formula; system; method; remark; result
H adatom on clean InAs(110); surface coverage 0.64 /nm²; rev-vdW-DF2//r2SCAN+rVV10; the same calculation in r2SCAN+rVV10 missed its lab check; "adsorption energy (negative if bound) -1.90 eV; adsorption energy (against half a free H2 molecule) 0.53 eV"
Si2H6 on O-terminated TiN(111), with 1 ML O in the next-layer N sites and 1/3 of the O atoms capped by H; associative (non-dissociative) adsorption at 1.08 nm⁻²; r2SCAN+rVV10; "not checked against measurements; an idealized termination"; adsorption energy (negative if bound) -0.42 eV
ZnEt2 adsorbed on hydroxylated bixbyite In2O3(111), with 3.4 bridging OH per nm²; associative (non-dissociative) adsorption at 0.56 nm⁻²; HSE06-D3//r2SCAN+rVV10; "not checked against measurements; at best metastable, as a reacted form is lower in r2SCAN+rVV10; a bond of the surface opens"; adsorption energy (negative if bound) -1.22 eV
WCl6/α-cristobalite SiO2(101), single-silanol density 4.9 nm⁻²; associative (non-dissociative) adsorption at 0.61 nm⁻²; HSE06-D3//r2SCAN+rVV10; the same calculation in r2SCAN+rVV10 missed its lab check; adsorption energy (negative if bound) -0.64 eV
SiMe3(NMe2) adsorbed on a free monolayer of MoS2, with one top S in 16 missing; associative (non-dissociative) adsorption at 0.72 nm⁻²; rev-vdW-DF2//r2SCAN+rVV10; not checked against measurements; adsorption energy (negative if bound) -0.60 eV
AlMe3 adsorbed on bare monoclinic HfO2(-111); associative (non-dissociative) adsorption at 0.76 nm⁻²; RPBE-D3//r2SCAN+rVV10; "not checked against measurements; counts from the monomer, though the vapour can be largely dimers"; adsorption energy (negative if bound) -1.87 eV
SiMe3F adsorbed on hydroxylated monoclinic ZrO2(-111), with 4.5 bridging OH per nm²; associative (non-dissociative) adsorption at 0.75 nm⁻²; rev-vdW-DF2//r2SCAN+rVV10; "not checked against measurements; at best metastable, as a reacted form is lower in r2SCAN+rVV10"; adsorption energy (negative if bound) -0.69 eV
adsorbed O2 on Rh(211); -; r2SCAN+rVV10//rev-vdW-DF2; "the same calculation in rev-vdW-DF2 missed its lab check; some starts fell apart, so it may be short-lived; the slab's lower magnetic state isn't used"; "adsorption energy (negative if bound) -2.15 eV; formation energy (against H2O(g) and H2(g)) 2.82 eV"
(3-aminopropyl)triethoxysilane adsorbed on amorphous Al2O3 with 7.2 OH per nm²; coverage 0.45 per nm², intact; HSE06-D3//r2SCAN+rVV10; "not checked against measurements; one small patch, and a learned potential made the glass; the surface is metastable, as it has a lower form"; adsorption energy (negative if bound) -2.40 eV
MeNH2 adsorbed on bare anatase TiO2(101); associative (non-dissociative) adsorption at 0.86 nm⁻²; HSE06-D3//r2SCAN+rVV10; -; adsorption energy (negative if bound) -1.46 eV
O* on clean β-Si3N4(10-10); surface coverage 0.76 /nm²; HSE06-D3//r2SCAN+rVV10; "not checked against measurements; a bond of the surface opens"; "adsorption energy (negative if bound) -5.97 eV; adsorption energy (against half a free O2 molecule) -3.25 eV"
PH3 adsorption complex on hydroxylated wz-ZnO(10-10) (3.0 terminal OH/nm², 3.0 bridging OH/nm², 3.0 H2O/nm²); associative (non-dissociative) adsorption at 0.75 nm⁻²; HSE06-D3//r2SCAN+rVV10; not checked against measurements; adsorption energy (negative if bound) -0.36 eV
adsorbed AlH2Cl on Mo(110); -; r2SCAN+rVV10//rev-vdW-DF2; "the same calculation in rev-vdW-DF2 missed its lab check; some starts fell apart, so it may be short-lived"; "adsorption energy (negative if bound) -3.45 eV; formation energy (against Al(s), HCl(g) and H2(g)) -3.55 eV"
adsorbed PH3 on the distorted bare c-TaN(100) surface; associative (non-dissociative) adsorption at 0.65 nm⁻²; vdW-DF2; "the same calculation in r2SCAN+rVV10 missed its lab check; the thin slab distorts; the surface is metastable, as it has a lower form"; adsorption energy (negative if bound) -0.71 eV
Al(CH3)Cl2 adsorbed on the Al-terminated Al3Ti(110) surface; -; optB88-vdW//rev-vdW-DF2; the same calculation in rev-vdW-DF2 missed its lab check; "adsorption energy (negative if bound) -1.76 eV; formation energy (against Al(s), CH4(g), HCl(g) and H2(g)) -3.54 eV"
2,2,6,6-tetramethyl-3,5-heptanedione (enol) adsorbed on 4H-SiC(0001), with one OH on each top Si atom; associative (non-dissociative) adsorption at 0.56 nm⁻²; r2SCAN+rVV10; "not checked against measurements; an idealized termination"; adsorption energy (negative if bound) -0.77 eV
DMATMS/Ta(110) adsorption system with a bare substrate surface; associative (non-dissociative) adsorption at 0.81 nm⁻²; vdW-DF2; the same calculation in r2SCAN+rVV10 missed its lab check; adsorption energy (negative if bound) -0.53 eV
SiMe3(OMe) adsorbed on Si(100)-(2×1), with one Cl on each dimer atom; associative (non-dissociative) adsorption at 0.85 nm⁻²; r2SCAN+rVV10; not checked against measurements; adsorption energy (negative if bound) -0.36 eV
MoOCl adsorbed on Mo/N-terminated β-Mo2N(001); -; rev-vdW-DF2; this method missed its lab check; "adsorption energy (negative if bound) -5.97 eV; formation energy (against Mo(s), HCl(g), H2O(g) and H2(g)) -2.52 eV"
adsorbed CH3CH(CH3)OH on Ni(111); -; rev-vdW-DF2; this method missed its lab check; "adsorption energy (negative if bound) -0.72 eV; formation energy (against CH4(g), H2O(g) and H2(g)) 1.41 eV"
EtSH adsorbed on Ge(100)-(2×1), with one OH and one H on each dimer, and every OH on the same side of the row; coverage 0.78 per nm², intact; RPBE-D3//r2SCAN+rVV10; not checked against measurements; adsorption energy (negative if bound) -0.55 eV
MoCl5 adsorbed on Si0.5Ge0.5(100)-(2×1), with one Cl on each dimer atom; coverage 0.82 per nm², intact; ωB97M-V//r2SCAN+rVV10; "not checked against measurements; one random arrangement of the alloy"; adsorption energy (negative if bound) -0.49 eV
CH3CHO adsorbed on Ir(211); -; r2SCAN+rVV10//rev-vdW-DF2; the same calculation in rev-vdW-DF2 missed its lab check; "adsorption energy (negative if bound) -1.92 eV; formation energy (against CH4(g), H2O(g) and H2(g)) 0.95 eV"
atomic O/Au(111), clean surface; surface coverage 0.86 /nm²; rev-vdW-DF2; "the same calculation in r2SCAN+rVV10 missed its lab check; the real surface's reconstruction is left out"; "adsorption energy (negative if bound) -3.39 eV; adsorption energy (against half a free O2 molecule) -0.30 eV"